Computed values

ordered Sc0.5Al0.5BN2 (Pm) by PBE (remark: doubtful: it includes the strain energy of another functional's geometry) -> formation energy referenced to the Pmn21 phases of AlBN2 and ScBN2 140.4 meV per atom